We ran r2SCAN on r2SCAN+rVV10 geometries on intact adsorbed AlEt3 on non-crystalline SiO2 carrying 4.1 Si-CH3 terminations per nm² of surface (0.69 nm⁻² coverage) (remark: one small patch, and a learned potential made the glass; at best metastable, as a reacted form is lower) and found that its ΔE_vac relative to the adsorbate-free surface is 0.63 eV. When reacted CF2 (turned into CHF2 (with H from the slab, on Si)) on Si(100)-(2×1):H with H–Si–Si–H dimers (0.85 nm⁻² coverage) is calculated with r2SCAN on r2SCAN+rVV10 geometries (remark: other products may be lower), the ΔE_vac relative to the adsorbate-free surface is 0.14 eV. When the adsorbed product of the step O-In(acac)2* + H2O → O-In(OH)(acac)* + Hacac (earlier: In(acac)3 binds at O-H and loses acac as Hacac) on a-InGaZnO4 functionalized with OH at 6.9 groups/nm² (0.86 nm⁻² coverage) is calculated with r2SCAN on r2SCAN+rVV10 geometries (remark: one small patch, and a learned potential made the glass; the surface is metastable, as it has a lower form; the product may have lower forms), the ΔE_vac relative to the adsorbate-free surface is 0.16 eV. When reacted Cl2 (split into Cl (on O) and Cl (on Al)) on clean α-Al2O3(0001) (0.73 nm⁻² coverage) is calculated with r2SCAN on r2SCAN+rVV10 geometries (remark: other products may be lower), the ΔE_vac relative to the adsorbate-free surface is 0.94 eV. When intact adsorbed AlMe3 on β-Si3N4 (0001) facet functionalized with NH2 at 6.0/nm² and NH at 6.0/nm² (0.67 nm⁻² coverage) is calculated with r2SCAN on r2SCAN+rVV10 geometries, the ΔE_vac relative to the adsorbate-free surface is 1.02 eV. When intact adsorbed TiCl4 on hydroxylated monoclinic HfO2(-111), with 2.3 terminal OH and 2.3 bridging OH per nm² (coverage 0.76 per nm²) is calculated with r2SCAN on r2SCAN+rVV10 geometries (remark: a bond of the surface opens), the ΔE_vac relative to the adsorbate-free surface is 0.46 eV. We ran r2SCAN on r2SCAN+rVV10 geometries on the adsorbed product of the step O-H* + O-Mg(C5H5)* → (O)2Mg* + CpH (earlier: MgCp2 binds at O-H and loses Cp as CpH) on hydroxylated MgO(111), with 13.1 bridging OH per nm² (coverage 1.09 per nm²) (remark: the product may have lower forms) and found that its ΔE_vac relative to the adsorbate-free surface is 0.03 eV. We ran r2SCAN on r2SCAN+rVV10 geometries on reacted InMe3 (split into C2H6In (on Ge and O) and CH3 (on Si)) on Si0.5Ge0.5(100) with OH and H coadsorbed at the Si and Ge sites, respectively, of every dimer, on alternate sides of the row (0.82 nm⁻² coverage) (remark: one random arrangement of the alloy; other products may be lower) and found that its ΔE_vac relative to the adsorbate-free surface is -0.22 eV. We ran r2SCAN on r2SCAN+rVV10 geometries on reacted acetic acid (split into C2H3O2 (on Zr) and H (on O)) on hydroxylated monoclinic ZrO2(-111), with 4.5 bridging OH per nm² (coverage 0.75 per nm²) (remark: other products may be lower) and found that its ΔE_vac relative to the adsorbate-free surface is 0.00 eV. When reacted SiMe3Cl (split into C3H9Si (on O) and Cl (with no bond to the surface)) on (2×1)-reconstructed Ge(100) surface with one Ge–OH and one Ge–H per dimer, all Ge–OH on the same side of the row (0.78 nm⁻² coverage) is calculated with r2SCAN on r2SCAN+rVV10 geometries (remark: other products may be lower), the ΔE_vac relative to the adsorbate-free surface is -0.18 eV.